gaseous SeMe(OtBu), name: (tert-butoxo)(methyl)selenium by B2GP-PLYP-D3(BJ)//ωB97X-D3(BJ) (remark: not checked against measurements) => vertical ionization potential 8.16 eV, adiabatic ionisation potential (AIP) 7.62 eV, adiabatic electron affinity 0.37 eV, VDE (anion) 2.25 eV
homogeneous gas reaction in which Al(CH<sub>3</sub>)<sub>2</sub>Cl and TiCl<sub>4</sub> swap ligands to yield Al(CH<sub>3</sub>)Cl<sub>2</sub> and Ti(CH<sub>3</sub>)Cl<sub>3</sub> by r2SCAN-D4//ωB97X-D3(BJ) (remark: not checked against measurements) => molar reaction enthalpy Δ<sub>r</sub>H at T = 298 K 6.4 kJ/mol